Si3CGe2 (Imm2), (100) surface, 5.4 Å film; DFT-PBE (remark: doubtful: it includes the strain energy of another functional's geometry); specific surface energy: 1.05 J/m^2
Li$_{3}$AgCl$_{3}$Br (I4mm), (100) surface, 10.3 Å thick film; DFT-PBE; specific surface energy: 0.12 J/m^2
ordered InP$_{0.5}$Sb$_{0.5}$ (R3m), (11$\bar{2}$0) surface, 4.4 Å thick film; PET-OMat-S (machine-learned potential); specific surface energy: 0.31 J/m^2
GaAl5N6 (P31m), (10-10) surface, 4.7 Å film; DFT-PBE; specific surface energy: 2.28 J/m^2
InBi (P4/nmm), (100) surface, 7.3 Å thick film; DFT-PBEsol; specific surface energy: 0.47 J/m^2
RbYCdAs$_{2}$ (Cmc2$_{1}$), (010) surface, 15.0 Å thick film; PBE+rVV10L (remark: doubtful: it includes the strain energy of another functional's geometry); specific surface energy: 1.02 J/m^2
Ti$_{2}$Mo$_{5}$ (C2/m), (100) surface, 9.8 Å thick film; DFT-r2SCAN; specific surface energy: 2.74 J/m^2
CdIn2Se4 (I-42m), (101) surface, 15.9 Å film; revTPSS (remark: doubtful: it includes the strain energy of another functional's geometry); specific surface energy: 0.39 J/m^2
ordered ZnS$_{0.8}$Te$_{0.2}$ (I$\bar{4}$m2), (100) surface, 5.9 Å thick film; DFT-PBEsol (remark: doubtful: the cells may differ in a second way, such as a distortion that only some of them made, so their differences needn't come from the stated change); specific surface energy: 0.48 J/m^2
ordered Sn$_{0.5}$Si$_{0.5}$O$_{2}$ (P$\bar{4}$2$_{1}$m), (100) surface, 8.9 Å thick film; PBE+D3 (remark: doubtful: it includes the strain energy of another functional's geometry); specific surface energy: 1.14 J/m^2
D019 Fe$_{3}$Ge, (0001) surface, 6.2 Å thick film; DFT-PBEsol; specific surface energy: 1.90 J/m^2
GaAlNP (P3m1), (11$\bar{2}$0) surface, 7.0 Å thick film; DFT (LDA) (remark: doubtful: it includes the strain energy of another functional's geometry); specific surface energy: 0.62 J/m^2
rock-salt SrTe (Fm$\bar{3}$m), (110) surface, 9.5 Å thick film; RPBE (remark: doubtful: it includes the strain energy of another functional's geometry); specific surface energy: 0.47 J/m^2
PdNiSeTe (P3m1), (11-20) surface, 5.9 Å film; PET-OMat-S (machine-learned potential); specific surface energy: 0.43 J/m^2
rock-salt SnTe (Fm$\bar{3}$m), (001) surface, 15.7 Å thick film; DFT (LDA) (remark: doubtful: it includes the strain energy of another functional's geometry); specific surface energy: 0.31 J/m^2
hcp Cd (P63/mmc), (0001) surface, 13.2 Å film; PET-MAD-S 1.6 (machine-learned potential); specific surface energy: 0.35 J/m^2; vs measured: Cd (phase not stated): mean surface energy = 0.675 J/m² (563 to 573 K)
ordered Zr$_{0.5}$Ti$_{0.5}$O$_{2}$ (Pmma), (100) surface, 7.8 Å thick film; PET-OMAD-S (machine-learned potential); specific surface energy: 0.79 J/m^2
ordered In$_{0.5}$Ga$_{0.5}$N (Cm), (010) surface, 8.5 Å thick film; SevenNet-l3i5 (machine-learned potential); specific surface energy: 1.24 J/m^2
karrooite (MgTi2O5) (Cmcm), (001) surface, 10.1 Å film; WC (remark: doubtful: it includes the strain energy of another functional's geometry); specific surface energy: 1.37 J/m^2
TaW (Cmmm), (100) surface, 14.4 Å thick film; DFT-PBE (remark: doubtful: it includes the strain energy of another functional's geometry); specific surface energy: 3.52 J/m^2
TaVO$_{5}$ (P2$_{1}$/m), (010) surface, 5.6 Å thick film; DFT-PBEsol; specific surface energy: 0.56 J/m^2
CoPtSi2 (Pmc21), (010) surface, 11.8 Å film; DFT-r2SCAN; specific surface energy: 2.23 J/m^2
tetragonal ZrO$_{2}$, (100) surface, 5.4 Å thick film; DFT-r2SCAN (remark: doubtful: it includes the strain energy of another functional's geometry); specific surface energy: 1.88 J/m^2; vs measured: ZrO2 (tetragonal, P42/nmc): mean surface energy = 0.9 J/m² (nanostructure, surface enthalpy, nanocrystalline samples, area from XRD crystallite size, oxide melt solution calorimetry)
Sc2InN3 (C2/m), (100) surface, 14.4 Å film; CHGNet 0.3.0+D3(BJ) (machine-learned potential); specific surface energy: 1.48 J/m^2